Simulation summary

Formula, Space group, System, Method, Remark, Result
Ir₂Si, Pnma, -, HSEsol+SOC, -, mean density of states in a window of roughly ±0.4 eV centred on EF 0.351 states/eV per atom
Sr2Pt3AuGe4, P-4m2, "neutral Pt vacancy (4-fold site), 30-atom cell", HSE06, -, mean density of states in a window of roughly ±0.4 eV centred on EF 0.349 states/eV per atom
WPO₅, C2/c, "point defect S_P, 1 in 4", HSE06, -, mean density of states in a window of roughly ±0.4 eV centred on EF 0.248 states/eV per atom
SrPdZnGa, R3m, -, r2SCAN, -, mean density of states in a window of roughly ±0.4 eV centred on EF 0.428 states/eV per atom
NbW₃Mo₂, P4/mmm, "point defect V_Mo⁰, 24-atom cell", optB88-vdW, -, mean density of states in a window of roughly ±0.4 eV centred on EF 0.599 states/eV per atom
Zr5GeSb3, P63/mcm, "Bi substituting for Sb, 1 in 12", LDA, -, mean density of states in a window of roughly ±0.4 eV centred on EF 0.494 states/eV per atom
Nb2Mo2O9N, P1, middle pair, PBEsol, -, mean density of states in a window of roughly ±0.4 eV centred on EF 0.203 states/eV per atom; pair binding energy (negative = bound) -0.913 eV
Ni₈CuSn₂Sb, Cm, -, PBEsol, -, mean density of states in a window of roughly ±0.4 eV centred on EF 0.795 states/eV per atom
HfCoSi, Pnma, "neutral Si-on-Hf antisite, 24-atom cell", r2SCAN, -, mean density of states in a window of roughly ±0.4 eV centred on EF 0.628 states/eV per atom
Ti₄AuInC₂, P6̄m2, -, r2SCAN, -, mean density of states in a window of roughly ±0.4 eV centred on EF 0.561 states/eV per atom
NbNiAs, Pnma, -, r2SCAN, -, mean density of states in a window of roughly ±0.4 eV centred on EF 0.368 states/eV per atom
ScTi3Fe8, R3m, -, PBEsol, doubtful, mean density of states in a window of roughly ±0.4 eV centred on EF 1.056 states/eV per atom; electron spin polarization in an energy window around EF -10.15 %; maximum site-projected spin moment 1.671 Bohr magnetons
Pt₂Te₃, R3̄m, "point defect Ni_Pt (next to 6 Te), 1 in 16", LDA, -, mean density of states in a window of roughly ±0.4 eV centred on EF 0.391 states/eV per atom
Ti₃Rh₄In, C2/m, -, HISS, -, mean density of states in a window of roughly ±0.4 eV centred on EF 0.419 states/eV per atom
Y₅SnSe₄, I4/m, "point defect I_Se, 1 in 12", HISS, -, mean density of states in a window of roughly ±0.4 eV centred on EF 0.354 states/eV per atom
A15 Mo₃Pt, Pm3̄n, "point defect Mn_Mo, 1 in 24", HSE06, -, mean density of states in a window of roughly ±0.4 eV centred on EF 0.721 states/eV per atom; electron spin polarization in an energy window around EF -2.46 %; total spin magnetic moment of the cell 3.872 Bohr magnetons; maximum site-projected spin moment 3.927 Bohr magnetons
Co₂Ni₂Cu₃, R3m, "point defect Fe_Ni (site 1 of 2), 12.5% Fe", r2SCAN, -, mean density of states in a window of roughly ±0.4 eV centred on EF 0.689 states/eV per atom; electron spin polarization in an energy window around EF -55.81 %; total spin magnetic moment of the cell 21.51 Bohr magnetons; maximum site-projected spin moment 3.192 Bohr magnetons
Rh₂Sb, Pnma, "point defect Sb_Rh⁰ (site 2 of 2), 24-atom cell", HSE06, -, mean density of states in a window of roughly ±0.4 eV centred on EF 0.346 states/eV per atom
Hf3Ni4Si4, Immm, "Zr substituting for Hf (6-fold site), 1 in 9", HSE06, -, mean density of states in a window of roughly ±0.4 eV centred on EF 0.245 states/eV per atom
Zr₂CuAs₄, P4̄m2, "point defect As_Zr⁰, 28-atom cell", PBEsol, -, mean density of states in a window of roughly ±0.4 eV centred on EF 0.279 states/eV per atom
Ta₃TiVC₅, R3m, -, HSE03, -, mean density of states in a window of roughly ±0.4 eV centred on EF 0.289 states/eV per atom
Ni₉Ge₂As, P4/mmm, "point defect Bi_Ge, 1 in 8", LDA, "doubtful: the average over energy may be far from the value at the Fermi level itself, and can even change the other way", mean density of states in a window of roughly ±0.4 eV centred on EF 0.690 states/eV per atom
Li₃Ti₄O₈, C2/m, -, MS2, -, mean density of states in a window of roughly ±0.4 eV centred on EF 0.234 states/eV per atom
PtNiCuAl₃, P3m1, "point defect V_Al⁰ (next to 6 Al, 3 Cu, 2 Ni and 3 Pt), 36-atom cell", r2SCAN+SOC, -, mean density of states in a window of roughly ±0.4 eV centred on EF 0.243 states/eV per atom
LaPt₂Ag₃, P6/mmm, -, PBEsol, -, mean density of states in a window of roughly ±0.4 eV centred on EF 0.337 states/eV per atom
Hf₃AuCu₂Zn₃, P31m, "point defect V_Zn⁰, 27-atom cell", r2SCAN+D3(BJ), -, mean density of states in a window of roughly ±0.4 eV centred on EF 0.622 states/eV per atom
B2 PdAl, -, "point defect Si_Pd, 1 in 16", HSE06, -, mean density of states in a window of roughly ±0.4 eV centred on EF 0.240 states/eV per atom
NiAl₂O₄, I4₁/amd, "point defect Ta_Al, 1 in 8", rev-vdW-DF2, -, mean density of states in a window of roughly ±0.4 eV centred on EF 0.373 states/eV per atom; electron spin polarization in an energy window around EF -99.20 %; total spin magnetic moment of the cell 6 Bohr magnetons; maximum site-projected spin moment 1.409 Bohr magnetons
NiCu₄Al₂, R3m, "point defect Pd_Cu (site 1 of 4), 25% Pd", HSE06, -, mean density of states in a window of roughly ±0.4 eV centred on EF 0.286 states/eV per atom
In₂SnBi₂, C2/m, "point defect Al_Sn, 12.5% Al", r2SCAN, doubtful, mean density of states in a window of roughly ±0.4 eV centred on EF 0.371 states/eV per atom
Ti6PdSn, Pm-3, -, r2SCAN, -, mean density of states in a window of roughly ±0.4 eV centred on EF 1.116 states/eV per atom
CrPt2Al, P4/mmm, -, r2SCAN, -, mean density of states in a window of roughly ±0.4 eV centred on EF 0.458 states/eV per atom; electron spin polarization in an energy window around EF 38.88 %; maximum site-projected spin moment 3.505 Bohr magnetons